Simulation summary

| crystal | system | method | remark | E_TS(covered) − E_TS(clean), both relative to the gas phase [eV] |
|---|---|---|---|---|
| reaction Ir(C2H4)2(Cp)* → Ir(C2H4)(Cp)* + C2H4* on Ir(111) precovered with 3.7 NH per nm² | lateral cell area: 1.61 nm² | r2SCAN+rVV10//rev-vdW-DF2 | the same calculation in rev-vdW-DF2 missed its lab check on clean surfaces' barriers; the layer has a lower arrangement that the search missed; the search may have missed a lower arrangement of the layer; a lower path, on which other bonds change too, may exist; DFT didn't follow the whole path; it binds differently on the clean surface; the clean surface's value is doubtful | 0.78 |
| Mo(CH2CHCH2)3(CH2CHCH)* → Mo(CH2CHCH2)3* + CH2CHCH* on Mo(110) precovered with 9.1 O atoms/nm² | lateral cell area: 1.75 nm² | r2SCAN+rVV10//rev-vdW-DF2 | the same calculation in rev-vdW-DF2 missed its lab check on clean surfaces' barriers; the clean surface was searched harder than the layer; the clean surface's cell may differ in width; the clean surface's value is doubtful | 2.26 |